When Te (A8, P3121) at ambient pressure is measured, the linear thermal expansion coefficient is -1.6 10⁻⁶/K (along c). DFT-PBEsol gives trigonal tellurium (P3121) (under 1 GPa pressure) (remark: doubtful: two programs disagree under PBEsol) a linear thermal expansivity along c at 300 K of 4.637 10⁻⁶/K. DFT-PBEsol gives β-strontium carbodiimide (R-3m) (remark: doubtful: two programs disagree under PBEsol) a linear thermal expansivity along c at 300 K of -1.457 10⁻⁶/K. DFT-PBEsol gives 3R-silver aluminum oxide (under 12 GPa pressure) (remark: doubtful: two programs disagree under PBEsol) a linear thermal expansivity along c at 300 K of 0.000 10⁻⁶/K.